Computed values

At the rev-vdW-DF2 level, CIAs [Pmmn] shows a hole conductivity effective mass (directional harmonic mean) of 1.288 m0. According to DFT (PBEsol), Y7LuC3N [R3m] (at 1.5 GPa) has a mean atomic volume of 21 Å³/atom.